Computed values

[DFT-r2SCAN] Sn4Pd3MnSr2 (space group No. 115): main component Vzz of the EFG tensor at Sr = 1.92 ×10²¹ V/m², η of the EFG at Sr = 0.02, magnitude of e²qQ/h at the Sr site = 14.1 MHz, highest Sr NQR frequency = 2.36 MHz, main component Vzz of the EFG tensor at Mn = 0.54 ×10²¹ V/m², η of the EFG at Mn = 0.00
[DFT-r2SCAN] Cu4Pt4Ni5 (space group No. 87): main component Vzz of the EFG tensor at Cu = -1.02 ×10²¹ V/m², η of the EFG at Cu = 0.72, magnitude of e²qQ/h at the Cu site = 5.41 MHz, highest Cu NQR frequency = 2.93 MHz
[r2SCAN+U] TiMgBaF7 (space group No. 14): main component Vzz of the EFG tensor at Ba = -5.64 ×10²¹ V/m², η of the EFG at Ba = 0.60, magnitude of e²qQ/h at the Ba site = 32.2 MHz, highest Ba NQR frequency = 17.0 MHz, main component Vzz of the EFG tensor at Mg = -0.84 ×10²¹ V/m², η of the EFG at Mg = 0.31
[DFT-r2SCAN] AlGaZnZr (space group No. 47): main component Vzz of the EFG tensor at Zr = 0.98 ×10²¹ V/m², η of the EFG at Zr = 0.15, magnitude of e²qQ/h at the Zr site = 4.16 MHz, highest Zr NQR frequency = 1.24 MHz, main component Vzz of the EFG tensor at Zn = 4.83 ×10²¹ V/m², η of the EFG at Zn = 0.45
[DFT-r2SCAN] TiCuY2S5 (space group No. 36): main component Vzz of the EFG tensor at Cu = 5.96 ×10²¹ V/m², η of the EFG at Cu = 0.27, magnitude of e²qQ/h at the Cu site = 31.7 MHz, highest Cu NQR frequency = 16.0 MHz, main component Vzz of the EFG tensor at Ti = 2.39 ×10²¹ V/m², η of the EFG at Ti = 0.45
[r2SCAN+rVV10] Ga2RaI8 (space group No. 12): main component Vzz of the EFG tensor at Ra = -18.5 ×10²¹ V/m², η of the EFG at Ra = 0.08, main component Vzz of the EFG tensor at Ga = 1.70 ×10²¹ V/m², η of the EFG at Ga = 0.82, magnitude of e²qQ/h at the Ga site = 7.02 MHz, highest Ga NQR frequency = 3.89 MHz
[DFT-r2SCAN] AlInCu2Se4 (space group No. 82): main component Vzz of the EFG tensor at In = -1.29 ×10²¹ V/m², η of the EFG at In = 0.00, magnitude of e²qQ/h at the In site = 24.1 MHz, highest In NQR frequency = 4.01 MHz, main component Vzz of the EFG tensor at Al = 0.17 ×10²¹ V/m², η of the EFG at Al = 0.00
[r2SCAN+U] VZrO4 (space group No. 65): main component Vzz of the EFG tensor at Zr = 5.03 ×10²¹ V/m², η of the EFG at Zr = 0.35, magnitude of e²qQ/h at the Zr site = 21.4 MHz, highest Zr NQR frequency = 6.27 MHz, main component Vzz of the EFG tensor at V = 5.75 ×10²¹ V/m², η of the EFG at V = 0.46
[r2SCAN+rVV10] CFC-12 (space group No. 43): main component Vzz of the EFG tensor at F = 28.7 ×10²¹ V/m², η of the EFG at F = 0.00
[r2SCAN+rVV10] AlIn4S6 (space group No. 9): main component Vzz of the EFG tensor at Al = 0.75 ×10²¹ V/m², η of the EFG at Al = 0.30, magnitude of e²qQ/h at the Al site = 2.65 MHz, highest Al NQR frequency = 0.783 MHz
[r2SCAN+rVV10] RbCu2(CN)3·H2O (space group No. 14): main component Vzz of the EFG tensor at Rb = 2.81 ×10²¹ V/m², η of the EFG at Rb = 0.81, magnitude of e²qQ/h at the Rb site = 9.08 MHz, highest Rb NQR frequency = 5.01 MHz, main component Vzz of the EFG tensor at O = -15.2 ×10²¹ V/m², η of the EFG at O = 0.78
[DFT-r2SCAN] SnPdNiLaSb (space group No. 129): main component Vzz of the EFG tensor at Sn = -14.9 ×10²¹ V/m², η of the EFG at Sn = 0.00, main component Vzz of the EFG tensor at Sb = 4.53 ×10²¹ V/m², η of the EFG at Sb = 0.00, magnitude of e²qQ/h at the Sb site = 59.4 MHz, highest Sb NQR frequency = 17.8 MHz
[DFT-r2SCAN] Ni2CoY2 (space group No. 71): main component Vzz of the EFG tensor at Y = -5.64 ×10²¹ V/m², η of the EFG at Y = 0.84, main component Vzz of the EFG tensor at Co = -1.10 ×10²¹ V/m², η of the EFG at Co = 0.19, magnitude of e²qQ/h at the Co site = 11.2 MHz, highest Co NQR frequency = 2.38 MHz
[r2SCAN+U] CoYb2BaO5 (space group No. 62): main component Vzz of the EFG tensor at Ba = 9.97 ×10²¹ V/m², η of the EFG at Ba = 0.24, magnitude of e²qQ/h at the Ba site = 56.9 MHz, highest Ba NQR frequency = 28.7 MHz, main component Vzz of the EFG tensor at Co = -8.52 ×10²¹ V/m², η of the EFG at Co = 0.69
[r2SCAN+rVV10] C2H8N5O3P (space group No. 14): main component Vzz of the EFG tensor at P = 3.86 ×10²¹ V/m², η of the EFG at P = 0.26
[DFT-r2SCAN] Al2Zn7Mg3 (space group No. 166): main component Vzz of the EFG tensor at Al = -1.18 ×10²¹ V/m², η of the EFG at Al = 0.00, magnitude of e²qQ/h at the Al site = 4.18 MHz, highest Al NQR frequency = 1.25 MHz